Calculated properties

- (0001) Y2Zr2N3 surface (space group R-3m), slab: large: RPBE hydrogen adsorption energy calculated with the RPBE functional -1.01 eV, RPBE-calculated adsorption energy E_ads for OH -2.491 eV, RPBE adsorption energy of H relative to that of OH 1.48 eV
- (100) Ag2HgGeSe2S2 surface (space group C2): RPBE (remark: relaxed again to a volume 11% larger than its try's) hydrogen adsorption energy calculated with the RPBE functional 0.74 eV
- TiWNi6 (space group Pmm2), (001) surface: RPBE hydrogen adsorption energy calculated with the RPBE functional -0.54 eV, RPBE-calculated adsorption energy E_ads for OH -0.64 eV, RPBE adsorption energy of H relative to that of OH 0.10 eV
- (010) BaMg2Cu surface (space group Cmcm): RPBE hydrogen adsorption energy calculated with the RPBE functional -0.477 eV, RPBE-calculated adsorption energy E_ads for CO -0.70 eV, RPBE adsorption energy of H relative to that of CO 0.22 eV
- Ni3N (space group P6322), (0001) surface: RPBE hydrogen adsorption energy calculated with the RPBE functional -0.76 eV
- (210) CeAuZn surface (space group Pnma): RPBE hydrogen adsorption energy calculated with the RPBE functional -0.36 eV, RPBE-calculated adsorption energy E_ads for OH -1.36 eV, RPBE adsorption energy of H relative to that of OH 1.00 eV
- TbFeO3 (space group Pnma), (121) surface: RPBE hydrogen adsorption energy calculated with the RPBE functional -0.77 eV
- W4Mo5 (space group I4/mmm): RPBE hydrogen adsorption energy calculated with the RPBE functional -0.63 eV, RPBE-calculated adsorption energy E_ads for OH -0.897 eV, RPBE adsorption energy of H relative to that of OH 0.26 eV